DFT results

- In2Ga2PSb3 (space group P3m1): LDA (VWN) calculated energy band gap 0.00 eV
- SrCdTi2N4 (space group P4mm): HSE12s calculated energy band gap 1.38 eV
- VSn2O6 (space group P4_2/mnm), on the lattice of MoSn2O6: HSE calculated energy band gap 2.99 eV
- HfZrSiP (space group P-6m2): rSCAN calculated energy band gap 0.00 eV
- Zr3Ti2VPd2 (space group C2): HSE calculated energy band gap 0.00 eV
- InGaAl8As4P6 (space group Pm), -1.5% biaxial strain in the (001) plane: HSE calculated energy band gap 1.91 eV
- SrAg2Sn3 (space group P6/mmm): HSE calculated energy band gap 0.00 eV
- In7GaSe5S3 (space group P3m1), at 1.5 GPa: HSE06+D3 calculated energy band gap 1.21 eV
- TiNi6Ga (space group P4/mmm): HLE17 calculated energy band gap 0.00 eV
- NaPtO6I (space group P312): HSE calculated energy band gap 3.33 eV
- PdPtSi2 (space group P4mm), -0.5% uniaxial strain along [100]: GGA-PBEsol calculated energy band gap 0.00 eV
- Mn3Cu2Mg3 (space group Immm): r²SCAN calculated energy band gap 0.00 eV
- Cs3K2AuBi2 (space group R-3m): DD-PBE0 calculated energy band gap 0.88 eV
- HgZnSeTe (space group Pmm2): DFT-LDA calculated energy band gap 0.00 eV
- AlB2-type ZrB2, +1% uniaxial strain along [0001]: GGA-PBEsol calculated energy band gap 0.00 eV
- Ta4ReTe10 (space group Cm), +2% biaxial strain in the (001) plane, other dimensions held: HISS calculated energy band gap 0.00 eV
- In2GaAlN4 (space group P3m1): GW (G₀W₀@PBE) calculated energy band gap 1.04 eV
- MgHgGe2P4 (space group I-4): PBEsol+D3 calculated energy band gap 1.13 eV
- Pd5Li2Sb (space group I4/mmm): HSE calculated energy band gap 0.00 eV
- Ti4MoWSe2Te10 (space group Cm), -2% uniaxial strain along [010]: r²SCAN calculated energy band gap 0.00 eV
- UCoGa5 (space group P4/mmm): BEEF-vdW calculated energy band gap 0.00 eV; vs experiment: band gap = 0 eV (a metal, no gap)
- Ba4PbO5 (space group I4), on the lattice of Sr4PbO5: DD-RSH-CAM calculated energy band gap 3.34 eV
- Mg4MnSe4Te (space group I-4): PBEsol+DMFT calculated energy band gap 2.98 eV
- Mn3STe2 (space group P3m1), on the lattice of Zn3STe2: GGA-PBEsol calculated energy band gap 0.00 eV